[r²SCAN] Cu₁₀Mn₂Sb₄S₁₃ (I4̄2m): mean spins with what they induce (Mn) = 4.92 μB